freestanding Hf0.5Zr0.5O2 membrane with (001) faces and 6 cation layers, derived from the polar oIII polymorph (Pca2_1), polar axis c, Hf and Zr in alternate planes, with 1 × (O replaced by NH) on each face per 26 Å² cell, faces named by its polarization as cut by HSE06 on r2SCAN+rVV10 geometries (remark: not checked against measurements; the film left that phase as it relaxed, and what it became depends on the search; sensitive to the arrangement of H) → vacuum level of the positively polarized surface relative to the negatively polarized surface 0.33 eV